First-principles data

When Te2O3F2 (P-1) is calculated with r2SCAN+rVV10, the mean Bader charge (Te) is 2.56 e, the mean Bader charge (O) is -1.21 e and the mean Bader charge (F) is -0.74 e.